Calculated properties

When rhombohedral InSeSmTe [R3m] is calculated with DFT (PBEsol), the formation energy from the elements is -1.03 eV atom⁻¹. When orthorhombic C$_2$HfZr$_2$ [Immm] is calculated with DFT (PBEsol), the formation energy from the elements is -0.79 eV atom⁻¹. When hexagonal barium platinate [P6$_3$22] is calculated with DFT (PBEsol), the formation energy from the elements is -1.60 eV atom⁻¹. We ran DFT (PBEsol) on trigonal MoNb$_2$O$_6$ [P-31c] and found that its formation energy from the elements is -2.41 eV atom⁻¹. We ran mBEEF on tetragonal InRh$_2$V$_2$ [I4/mmm] (remark: doubtful: it includes the strain energy of another functional's geometry) and found that its formation energy from the elements is -0.46 eV atom⁻¹. We ran PET-OMat-S (machine-learned potential) on tetragonal Ag$_3$Ni$_{12}$Pd [P4/mmm] and found that its formation energy from the elements is 0.18 eV atom⁻¹. When tetragonal Mn$_2$Mo$_3$Ni$_3$Pt$_2$ [P4/mmm] is calculated with AM05 (remark: doubtful: it includes the strain energy of another functional's geometry), the formation energy from the elements is -0.08 eV atom⁻¹. When tetragonal PbPd$_4$Sc$_4$Sn [P4/mnc] is calculated with SOGGA11 (remark: doubtful: it includes the strain energy of another functional's geometry), the formation energy from the elements is -0.89 eV atom⁻¹.